Simulation summary

Task: estimate the r²SCAN result for the Sn<sub>7</sub>Y<sub>3</sub> (100) surface [Cmmm] (thickness t = 8.7 Å).
Answer: surface energy 0.74 J/m2

Task: estimate the r²SCAN result for the VNb<sub>2</sub>HfN<sub>4</sub> (11-20) surface [P3m1] (thickness t = 5.9 Å).
Answer: density of states within about 0.2 eV of the Fermi level 0.389 states/eV per atom and spin polarisation near the Fermi level 6.72 %

Task: estimate the vdW-DF3-opt2 result for the CuIrHfSc (110) surface [F-43m] (thickness t = 9.1 Å) (remark: doubtful: it includes the strain energy of another functional's geometry).
Answer: surface energy 1.69 J/m2

Task: estimate the HSE06 result for the point defect C<sub>S</sub> in Sc<sub>4</sub>NS [C2/m] (site fraction 1/6).
Answer: substitution energy 2.09 eV